compound; symmetry; theory; result
Y4Rh9Ga5; R-3m; DFT-r2SCAN; "nearest neighbours (Rh–Ga) 2.49 Å; nearest neighbours (Y–Rh) 3.04 Å; nearest neighbours (Y–Ga) 3.20 Å"
Y2RhAu; Amm2; DFT-r2SCAN; "nearest neighbours (Y–Rh) 2.81 Å; nearest neighbours (Rh–Au) 2.89 Å; nearest neighbours (Y–Au) 2.95 Å"
HfNi4Zn8; I4/mmm; DFT-r2SCAN; "nearest neighbours (Ni–Zn) 2.44 Å; nearest neighbours (Hf–Zn) 2.83 Å"
Na2ScNpS4; P2/m; DFT-r2SCAN; "nearest neighbours (Sc–S) 2.63 Å; nearest neighbours (Np–S) 2.78 Å; nearest neighbours (Na–S) 2.85 Å"
Ca2Ru3CuGe4; P-4m2; DFT-r2SCAN; "nearest neighbours (Ru–Ge) 2.42 Å; nearest neighbours (Cu–Ge) 2.44 Å; nearest neighbours (Ca–Ge) 3.21 Å"
Er3Co11B4; P6/mmm; DFT-r2SCAN; "nearest neighbours (Co–B) 2.03 Å; nearest neighbours (Co–Co) 2.41 Å; nearest neighbours (Er–Co) 2.86 Å"
Pr2Rh3Ge5; Ibam; DFT-r2SCAN; "nearest neighbours (Rh–Ge) 2.43 Å; nearest neighbours (Pr–Ge) 3.02 Å"
CaScNi2Al4; Amm2; DFT-r2SCAN; "nearest neighbours (Ni–Al) 2.42 Å; nearest neighbours (Sc–Ni) 2.67 Å; nearest neighbours (Ca–Ni) 2.71 Å"
Ta5Fe3; P63/mcm; DFT-r2SCAN; "nearest neighbours (Ta–Ta) 2.58 Å; nearest neighbours (Ta–Fe) 2.60 Å"
BaPtN; P42/mmc; DFT-r2SCAN; "nearest neighbours (Pt–N) 1.93 Å; nearest neighbours (Ba–N) 2.86 Å"
Mg2Ti4O9; P-3c1; r2SCAN+U; "nearest neighbours (Ti–O) 1.95 Å; nearest neighbours (Mg–O) 2.04 Å"
Y2Au4Ga5; Fmmm; DFT-r2SCAN; "nearest neighbours (Au–Ga) 2.58 Å; nearest neighbours (Ga–Ga) 2.62 Å; nearest neighbours (Y–Au) 3.10 Å"
ScCo4Ge2; P42/mnm; DFT-r2SCAN; "nearest neighbours (Co–Ge) 2.37 Å; nearest neighbours (Sc–Ge) 2.82 Å"
Ca3ZnAl3Ge2; P-62m; DFT-r2SCAN; "nearest neighbours (Al–Ge) 2.74 Å; nearest neighbours (Zn–Al) 2.75 Å; nearest neighbours (Ca–Zn) 2.95 Å"
Th4Si2AsSe; I4/mmm; r2SCAN+rVV10; "nearest neighbours (Th–As) 2.96 Å; nearest neighbours (Th–Se) 3.00 Å; nearest neighbours (Th–Si) 3.00 Å"
La12Co5Pd; C2/m; r2SCAN+rVV10; "nearest neighbours (La–Co) 2.73 Å; nearest neighbours (La–Pd) 2.92 Å"